We ran r²SCAN on an O atom (bonded to 1 In, 1 Ga and 1 Zn; 2.96 Å from the defect) at interstitial H (charge -1; as a hydroxyl; nearest metals Zn at 2.1 Å, Ga at 2.4 Å, In at 2.5 Å, Zn at 2.6 Å and Zn at 2.7 Å) in InGaZnO$_{4}$ in the amorphous phase (remark: not checked against measurements; a learned potential made the glass; metals trap two of the electrons, and in HSE06 such forms are almost never as stable as charge +1; includes a lasting rearrangement of the glass; without the cell's charged background, about 0.2 eV higher per unit of positive charge; with the core hole its sign may differ) and found that its initial-state O 1s core-level binding energy shift relative to the O average in the defect-free film is 0.14 eV and its defect-induced initial-state shift in the O 1s binding energy of the same atom is 0.31 eV.